First-principles data

Compound  Space group  Case  Method  Remark  Result
homogeneous gas reaction RuF5 + GeH3 → RuF4 + GeH3F (abstraction route)  -  -  ωB97X-D3(BJ)  -  ΔrS(298 K, 1 bar) 4.7 J/(mol K); ZPE contribution to the enthalpy of reaction 6.1 kJ mol⁻¹
monoclinic ZrO2  P21/c  Nb on Zr's site next to Sc on Zr's site, charge -1, spin 1/2, about C1 symmetry, nucleus: Nb with 7 O at 1.96 to 2.31 Å, part of the defect and with the most spin  PBEsol on HSE06 geometries  -  net unpaired spin inside the atomic Voronoi polyhedron 0.648 electrons
amorphous oxide of Ga and Zn in the atomic ratio 2:1  -  Ga atom (bonded to 4 O at 1.85 to 1.91 Å), pristine, quenched model 7  r2SCAN  such values missed their lab check; a learned potential made the glass  C_Q (e²qQ/h) of ⁷¹Ga -13.2 MHz; EFG tensor asymmetry 0.81
V_O–N complex near the m-HfO2(001)/a-SiO2 interface  -  located in the monoclinic-phase HfO2, 2.5 Å off interface #1  HISS  one site in one model; includes a wider rearrangement of the stack; the same calculation in HSE06 missed its lab check  Fermi level above the monoclinic HfO2 VBM at which charge states +5 and +4 have equal formation energy 0.29 eV; Fermi level above the monoclinic HfO2 VBM at which charge states +4 and +3 have equal formation energy 1.34 eV; Fermi level above the monoclinic HfO2 VBM at which charge states +3 and +2 have equal formation energy 1.69 eV